First-principles data

Zr8Zn7Cu (space group Cmmm), middle pair by DFT (r2SCAN) (remark: doubtful) → interaction energy of the pair (negative for attraction) 0.060 eV
AlSb (space group P6_3/mmc) by MACE-MPA-0 (machine-learned potential) → elastic constant C44 23.20 GPa, Poisson's ratio (Hill average) 0.356, longitudinal speed of sound in a polycrystal 3.742 km/s, transverse speed of sound in a polycrystal 1.771 km/s, elastic Debye temperature 206.7 K; vs experimental value: AlSb (F-43m): Poisson's ratio 0.26 (polycrystal, 298 K), longitudinal speed of sound 4.85 km/s (298 K), transverse speed of sound 2.84 km/s; AlSb (zincblende, F-43m): Debye temperature 292 K (300 K)
Fe3Co2Ni2 (space group R3m) by BEEF-vdW → density of states within about 0.4 eV of the Fermi level 1.172 states/eV per atom, spin polarisation near the Fermi level -51.77 %, largest spin moment on one atom 2.478 μB
Ge2As2Te5 (space group P-3m1), Au substituting for Ge, 1 in 8 by MVS → calculated widest gap near the Fermi level 0.374 eV, calculated gap between filled and empty levels 0.000 eV
Li2ZrF6 (space group P-31m) by hybrid DFT (HSE06) → lattice constant a 4.991 Å, lattice constant c 4.660 Å, density 3.620 g/cm³, mean distance to the nearest neighbour 2.021 Å, shortest distance between two atoms 2.019 Å; vs experimental value: a = 4.98, c = 4.66 Å
HfTa2MoC4 (space group I-4m2), neutral missing Mo atom, 32-atom cell, from the pure elements by DFT-LDA (remark: doubtful: it includes the strain energy of another functional's geometry) → defect formation energy 3.73 eV
V2Mn3CoSi2 (space group R3m), (11-20) surface plane, 3.9 Å film by PBEsol+DMFT → largest lasting moment of a d shell in the paramagnet 1.723 μB, largest instantaneous moment of a d shell 2.572 μB, mass enhancement of the quasiparticles 2.527
Ti2PtPdGe2 (space group Pm), neutral Pd-on-Pt antisite (site 3 of 4), 48-atom cell, from the pure elements by hybrid DFT (HSE06) (remark: doubtful: it includes the strain energy of another functional's geometry) → defect formation energy 0.89 eV